Compound  Symmetry  Method  Result
rhombohedral SrFe3C4O12  R3, rhombohedral  r²SCAN+U  electron density-of-states effective mass 8.0 m_e; 300 K effective density of conduction-band states N_C 5.7e+20 cm⁻³; energy difference from the first conduction band to the next with the same spin 0.03 eV; DOS effective mass m*_DOS (holes) 26 m_e; valence band effective density of states N_v at 300 K 3.4e+21 cm⁻³; energy separation to the next valence band of the same spin 0.01 eV
hexagonal BaSb  P-62m, hexagonal  r²SCAN+rVV10  electron density-of-states effective mass 0.54 m_e; 300 K effective density of conduction-band states N_C 1e+19 cm⁻³; CB1–CB2 separation 0.24 eV; hole effective mass m_p* 0.74 m_e; DOS effective mass m*_DOS (holes) 1.2 m_e; valence band effective density of states N_v at 300 K 3.2e+19 cm⁻³